{"formula": "Cu5Li4", "sg": "I4/mmm", "xc": "DFT-r2SCAN", "mass density [g/cc]": 5.116, "⟨dNN⟩ [Å]": 2.499, "lattice parameter a [Å]": 7.833, "lattice parameter c [Å]": 3.655, "average distance from the Cu site to its 12 nearest neighbors [Å]": 2.574}